Simulation summary

| Compound | System | Method | Wiberg bond order between the central Ge and the leaving Si | net atomic charge of the germanium centre from intrinsic atomic orbitals [e] | Partial charge on the leaving silicon from intrinsic atomic orbital analysis [e] |
|---|---|---|---|---|---|
| intermediate of Ge-Si bond oxidation by H2O2 in water, computed on the GeH2F-SiH3 cluster model of SiGe | 3 further explicit waters, etchant at 1 mol/L, multistep oxidation; at this point: with the bond whole | ωB97M-V/SMD//B3LYP-D4 | 0.64 | 0.45 | 0.73 |